formula	space group	method	result
Nb₄W₂C₅Si	P3m1	optB88-vdW	density of states within about 0.4 eV of the Fermi level 0.546 states/eV per atom
ZrHf₂K₃Te₆	Cm	r2SCAN meta-GGA	density of states within about 0.4 eV of the Fermi level 0.504 states/eV per atom; highest zone-centre vibration of the computed cell 195.8 cm⁻¹; energy of mixing from KZrTe2 and KHfTe2 in the R3m structure -2.262 meV/atom